AlTa (No. 65) | PBEsol | volume 16.4 Å³/atom
β-MgCl₂ | PBE+D3(BJ) | bulk modulus 22 GPa
Hf₃Si₃N₈ (No. 174) | HSE03 | calculated band gap 3.13 eV
Mo₄W₃ (No. 160), uniaxial strain ∥ [0001]: -0.75% | PBEsol | volume 15.5 Å³/atom
V₃GeSe₈, atomically thin sheet | revPBE | work function 5.17 eV
Ru₃YSi₂ (No. 191) | PBEsol | energy of formation -0.66 eV/atom
NaSbP₂ (No. 227) | PBEsol | volume 47.5 Å³/atom
Sn₂Fe (No. 140), ferromagnetic | PBEsol | net moment 0.47 μB/atom
AlRh (No. 187) | PBE | density of states at the Fermi level 0.771 states/eV per atom | mean Fermi velocity 4.717 10⁵ m/s
PdAg (No. 156) | AM05 | calculated band gap 0.00 eV
FeSi-type CrSi, (001) in-plane biaxial strain of +3% | PBE | density of states within about 0.2 eV of the Fermi level 1.160 states/eV per atom
ReMo₃S₈ (No. 187), (0001) in-plane biaxial strain of +3% | PBE | net moment 0.03 μB/atom
NbTa₃Ti₂N₆ (No. 187) | SevenNet-l3i5 (machine-learned potential) | elastic constant C44 97.70 GPa | Poisson's ratio (Hill average) 0.309 | longitudinal speed of sound in a polycrystal 6.481 km/s | transverse speed of sound in a polycrystal 3.404 km/s | elastic Debye temperature 517.5 K
SnWO5 (Pmn21) | PBEsol | volume 14.3 Å³/atom
HgPb₂B₂O₆ (No. 166) | PBEsol (remark: doubtful: it includes the strain energy of another functional's geometry) | energy of formation -1.54 eV/atom
Ca₂OsLiO₆ (No. 225) | r²SCAN | volume 11.1 Å³/atom